DFT results

At the HSE06 level, manganese at the hafnium position in monoclinic hafnium dioxide (charge +2, spin 5/2, about C1 symmetry, nucleus: O with 1 Mn at 1.83 Å and 2 Hf at 2.12 to 2.17 Å, 1.83 Å from the atom with the most spin) shows an a_iso(¹⁷O) of -2.07 MHz, a ¹⁷O anisotropic hfi parameter (A∥ − a)/2 of -4.02 MHz, a CQ(¹⁷O) of -4.33 MHz, an EFG asymmetry parameter η of 0.20, a N↑ − N↓ in the atom's Voronoi cell of 0.094 electrons and a s-orbital spin population in the atom's PAW sphere of 0.001 electrons. At the PBEsol on HSE06 geometries level, a complex of boron at the silicon position and arsenic at the silicon position in alpha-quartz silicon dioxide [P3221] (charge +1, spin 1/2, about C1 symmetry, nucleus: O with 1 B at 1.49 Å and 1 Si at 1.70 Å, with the most spin) (remark: HSE06, which gave the structure, may spread the hole too far) shows an a_iso(¹⁷O) of -21.9 MHz, a ¹⁷O anisotropic hfi parameter (A∥ − a)/2 of -68.2 MHz, a CQ(¹⁷O) of 7.09 MHz and a N↑ − N↓ in the atom's Voronoi cell of 0.432 electrons.